When CuNiSnS4 (space group Imma) is calculated with r²SCAN, the nearest neighbours (Cu–S) is 2.28 Å, the nearest neighbours (Ni–S) is 2.34 Å and the nearest neighbours (Sn–S) is 2.52 Å. We ran r²SCAN+U on La2NpO6 (space group C2/m) and found that its nearest neighbours (Np–O) is 1.93 Å and its nearest neighbours (La–O) is 2.36 Å. We ran r²SCAN on MnAu8 (space group I4/mmm) and found that its nearest neighbours (Au–Au) is 2.84 Å and its nearest neighbours (Mn–Au) is 2.87 Å. When Sc6PtSb2 (space group P-62m) is calculated with r²SCAN, the nearest neighbours (Sc–Pt) is 2.72 Å and the nearest neighbours (Sc–Sb) is 2.99 Å. We ran r²SCAN+rVV10 on Rb2PaAt6 (space group Fm-3m) and found that its nearest neighbours (Pa–At) is 3.11 Å and its nearest neighbours (Rb–At) is 4.27 Å. When La2CuPdO6 (space group P2_1/c) is calculated with r²SCAN+U, the nearest neighbours (Cu–O) is 1.98 Å, the nearest neighbours (Pd–O) is 2.01 Å and the nearest neighbours (La–O) is 2.38 Å. When MnNiPtAl (space group I-4m2) is calculated with r²SCAN, the nearest neighbours (Mn–Ni) is 2.61 Å, the nearest neighbours (Mn–Pt) is 2.61 Å and the nearest neighbours (Ni–Al) is 2.61 Å. When CdPdTeO6 (space group P-31c) is calculated with r²SCAN, the nearest neighbours (Te–O) is 1.94 Å, the nearest neighbours (Pd–O) is 1.99 Å and the nearest neighbours (Cd–O) is 2.31 Å. When AlTi4S8 (space group F-43m) is calculated with r²SCAN, the nearest neighbours (Al–S) is 2.27 Å and the nearest neighbours (Ti–S) is 2.37 Å. We ran r²SCAN+rVV10 on Fr2Np2S5 (space group Cmce) and found that its nearest neighbours (Np–S) is 2.70 Å and its nearest neighbours (Fr–S) is 3.49 Å. We ran r²SCAN on LaAu4Al8Si (space group P4mm) and found that its nearest neighbours (Au–Si) is 2.46 Å, its nearest neighbours (Au–Al) is 2.56 Å and its nearest neighbours (La–Si) is 3.21 Å. We ran r²SCAN on Li2Ac3OsO9 (space group P-3m1) and found that its nearest neighbours (Os–O) is 1.88 Å, its nearest neighbours (Li–O) is 1.99 Å and its nearest neighbours (Ac–O) is 2.48 Å.